First-principles data

| Formula | Symmetry | System | Theory | Remark | Result |
|---|---|---|---|---|---|
| Ru | P63/mmc | Li on Ru's site at the I2 stacking fault on (0001) | PBEsol on r2SCAN geometries | not checked against measurements; the reference site may not be converged | segregation energy (on the site nearest the fault plane, negative if bound) -0.324 eV |
| W | Im-3m, No. 229 | W vacancy at the unstable stacking fault for 1/2[1-11](110) slip | r²SCAN | not checked against measurements; the reference site may not be converged | segregation energy (on the site nearest the fault plane, negative if bound) -0.958 eV |
| SiC | P63mc | Ga on Si's site at the double Shockley stacking fault (6,2) on (0001), 4H polytype, Zhdanov numbers counted towards the Si face, charge -1 | r2SCAN (VASP) | not checked against measurements; uncertain by about 0.01 eV from the potential step across the fault | segregation energy (on the site nearest the fault plane, negative if bound, from the bulk's hexagonal site, from the side of the polar fault on which the guest's energy is lower) 0.213 eV; segregation energy (on the lowest site near the fault, negative if bound, from the bulk's hexagonal site, from the side of the polar fault on which the guest's energy is lower) 0.079 eV |
| Si | Fd-3m, No. 227 | copper interstitial at an intrinsic-type stacking fault with (111) fault plane, charge state +1 | r2SCAN (VASP) | not checked against measurements | segregation energy (on the lowest site in the fault, negative if bound) -0.068 eV |
| Al3Sc | Pm-3m | Ta on Sc's site at the antiphase boundary on (111), with a shift of 1/2[1-10] | PBEsol on rescaled r2SCAN geometries (VASP) | not checked against measurements; the reference site may not be converged | segregation energy (on the site nearest the fault plane, negative if bound) -0.467 eV |
| one arsenic atom incorporated on the iridium sublattice of IrSi at 0.8 Å below the silicon-terminated (011) face | - | c > a > b cell setting, As does not stay on the site when relaxed | RPBE on rescaled rev-vdW-DF2 geometries | the same calculation in rev-vdW-DF2 missed its lab check on pure metals; metastable, as the impurity lies lower away from the site; reference state: a whole plane shifted sideways, so it may depend on the slab's size | segregation energy (from the like site 3.5 Å deep, negative if this site is favored) -1.22 eV |
| Cu | Fm-3m, No. 225 | Rh substituting for Cu at an intrinsic stacking fault (ISF) on (111) | r²SCAN | not checked against measurements | segregation energy (on the site nearest the fault plane, negative if bound) 0.019 eV; segregation energy (on the lowest site near the fault, negative if bound) -0.011 eV |
| GaAs | F-43m, No. 216 | substitutional As on the Ga sublattice at an anti-phase boundary on (110), translated along the interface relative to the ideal geometry, total charge 0 | r2SCAN (VASP) | not checked against measurements; the reference site may not be converged | segregation energy (on the site nearest the fault plane, negative if bound) -0.335 eV |
| AlRu | Pm-3m, No. 221 | Ta substituting for Al at the unstable stacking fault for [001] slip on the (110) plane | PBEsol on r2SCAN geometries | not checked against measurements; the reference site may not be converged; the straight path's top, though a path that relaxes sideways is lower | segregation energy (on the site nearest the fault plane, negative if bound) 0.723 eV; segregation energy (on the lowest site near the fault, negative if bound) 0.000 eV |
| one aluminum atom incorporated on the silicon sublattice of ScSi at 2.1 Å below the scandium-terminated (010) face | - | axes c < a < b | RPBE on rescaled rev-vdW-DF2 geometries | the same calculation in rev-vdW-DF2 missed its lab check on pure metals; run without spin, though it may be magnetic; reference state: run without spin, though it may be magnetic | segregation energy (from the like site 5.4 Å deep, negative if this site is favored) -0.10 eV |
| GaN | P6_3mc, No. 186 | boron replacing gallium at the prismatic stacking fault on the (11-20) plane, R = 1/2[1-101], q = 0 | r²SCAN | not checked against measurements | segregation energy (on the site nearest the fault plane, negative if bound) -0.059 eV; segregation energy (on the lowest site near the fault, negative if bound) -0.280 eV |
| substitutional Ga at a site 1.4 Å below the Mo(100) surface | - | - | BEEF-vdW on rescaled rev-vdW-DF2 geometries | the same calculation in rev-vdW-DF2 missed its lab check on pure metals; reference state: run without spin, though it may be magnetic | segregation energy (from the like site 4.6 Å deep, negative if this site is favored) 0.05 eV |
| Al | Fm-3m, No. 225 | V substituting for Al at the unstable stacking fault for 1/6[11-2] slip on (111) | r²SCAN | not checked against measurements | segregation energy (on the site nearest the fault plane, negative if bound) 0.086 eV; segregation energy (on the lowest site near the fault, negative if bound) 0.001 eV; change in the fault energy per 1% of sites (estimated for a dilute random solution) 4.4 mJ/m² |
| single Sn-for-Si substitution 3.1 Å beneath the terminating Ni layer of δ-Ni2Si(100) | - | c > a > b cell setting | BEEF-vdW on rescaled rev-vdW-DF2 geometries | the same calculation in rev-vdW-DF2 missed its lab check on pure metals | segregation energy (from the like site 3.5 Å deep, negative if this site is favored) 0.04 eV |
| AlN | P63mc | interstitial H at the prismatic stacking fault on (11-20), with a shift of 1/2[1-101], charge +1 | r²SCAN | not checked against measurements | segregation energy (on the lowest site in the fault, negative if bound) -0.764 eV |
| GaSb | F-43m, No. 216 | calcium on a gallium site at a coherent twin boundary (CTB) on (111), rotation-type twin, total supercell charge -1 | PBEsol on r2SCAN geometries | not checked against measurements | segregation energy (on the site nearest the fault plane, negative if bound, from the side of the polar fault on which the guest's energy is lower) -0.065 eV; segregation energy (on the lowest site near the fault, negative if bound, from the side of the polar fault on which the guest's energy is lower) -0.077 eV |
| As_Co in CoSi(100) (Co/Si-terminated, site depth 3.0 Å) | - | - | RPBE on rescaled rev-vdW-DF2 geometries | the same calculation in rev-vdW-DF2 missed its lab check on pure metals; metastable, as a structure with a displaced host atom lies over 1 eV lower | segregation energy (from the like site 4.3 Å deep, negative if this site is favored) -0.79 eV |
| substitutional Ga on the Rh site 0.8 Å below the Si-terminated (011) surface of MnP-type RhSi | - | c > a > b cell setting | RPBE on rescaled rev-vdW-DF2 geometries | the same calculation in rev-vdW-DF2 missed its lab check on pure metals; reference state: a whole plane shifted sideways, so it may depend on the slab's size | segregation energy (from the like site 3.3 Å deep, negative if this site is favored) -0.45 eV |
| GaP | F-43m | Ge on Ga's site at the antiphase boundary on (110), after sliding sideways from the ideal structure, charge +1 | r²SCAN | not checked against measurements; the reference site may not be converged | segregation energy (on the site nearest the fault plane, negative if bound) -0.405 eV |
| ZnSe | F-43m, No. 216 | Cu substituting for Zn at an intrinsic stacking fault (ISF) on (111), charge state -1 | HSE06 on r2SCAN geometries | not checked against measurements | segregation energy (on the site nearest the fault plane, negative if bound, from the side of the polar fault on which the guest's energy is lower) 0.024 eV; segregation energy (on the lowest site near the fault, negative if bound, from the side of the polar fault on which the guest's energy is lower) 0.005 eV |
| Zr | P6_3/mmc, No. 194 | zirconium vacancy at the (0001) I2 stacking fault | PBEsol on r2SCAN geometries | not checked against measurements | segregation energy (on the site nearest the fault plane, negative if bound) 0.102 eV; segregation energy (on the lowest site near the fault, negative if bound) -0.040 eV |
| Br_Ni in NiSi(010) (Ni/Si-terminated, site depth 3.3 Å) | - | c > a > b cell setting | BEEF-vdW on rescaled rev-vdW-DF2 geometries | the same calculation in rev-vdW-DF2 missed its lab check on pure metals; metastable, as a structure with a displaced host atom lies lower; reference state: metastable, as a structure with a displaced host atom lies lower | segregation energy (from the like site 5.0 Å deep, negative if this site is favored) -0.30 eV |
| Ag | Fm-3m, No. 225 | In_Ag at the unstable stacking fault along the 1/6[11-2] slip path on (111) | RPBE on r2SCAN geometries | not checked against measurements | segregation energy (on the site nearest the fault plane, negative if bound) -0.023 eV |
| C | Fd-3m | interstitial H at the coherent twin boundary on (111), charge +1 | HSE06 on r2SCAN geometries | not checked against measurements | segregation energy (on the lowest site in the fault, negative if bound) -0.222 eV |
| NiAl | Pm-3m | Zr on Al's site at the antiphase boundary on (112), with a shift of 1/2[11-1] | r²SCAN | not checked against measurements | segregation energy (on the site nearest the fault plane, negative if bound) -0.432 eV |
| Os | P63/mmc | Sn on Os's site at the I2 stacking fault on (0001) | RPBE on r2SCAN geometries | not checked against measurements; the reference site may not be converged | segregation energy (on the site nearest the fault plane, negative if bound) -0.945 eV |
| Pt | Fm-3m | Co on Pt's site at the intrinsic stacking fault on (111) | PBEsol on r2SCAN geometries | not checked against measurements | segregation energy (on the site nearest the fault plane, negative if bound) 0.046 eV; segregation energy (on the lowest site near the fault, negative if bound) -0.022 eV |
| Rh | Fm-3m, No. 225 | indium on a rhodium site at a coherent twin boundary (CTB) on (111) | RPBE on r2SCAN geometries | not checked against measurements | segregation energy (on the site nearest the fault plane, negative if bound) -0.051 eV; segregation energy (on the lowest site near the fault, negative if bound) -0.042 eV |
| BN | F-43m, No. 216 | Na interstitial at the (111) coherent twin boundary, rotation-type twin, total supercell charge +1 | HSE06 on r2SCAN geometries | not checked against measurements | segregation energy (on the lowest site in the fault, negative if bound, from the side of the polar fault on which the guest's energy is lower) -1.950 eV |
| AlSb | F-43m, No. 216 | Se substituting for Sb at an intrinsic stacking fault (ISF) on (111), charge state +1 | PBEsol on rescaled r2SCAN geometries (VASP) | not checked against measurements; uncertain by about 0.005 eV from the potential step across the fault | segregation energy (on the site nearest the fault plane, negative if bound, from the side of the polar fault on which the guest's energy is lower) 0.003 eV; segregation energy (on the lowest site near the fault, negative if bound, from the side of the polar fault on which the guest's energy is lower) 0.000 eV |
| Ge | Fd-3m, No. 227 | interstitial H at the (111) extrinsic stacking fault, charge state +1 | HSE06 on r2SCAN geometries (VASP) | not checked against measurements | segregation energy (on the lowest site in or beside the fault, negative if bound) -0.085 eV |
| CdS | P6_3mc, No. 186 | substitutional Al solute on the Cd site at the (0001) deformation fault (I2), charge state +1 | PBEsol on r2SCAN geometries | not checked against measurements | segregation energy (on the site nearest the fault plane, negative if bound, from the side of the polar fault on which the guest's energy is lower) 0.039 eV; segregation energy (on the lowest site near the fault, negative if bound, from the side of the polar fault on which the guest's energy is lower) 0.002 eV |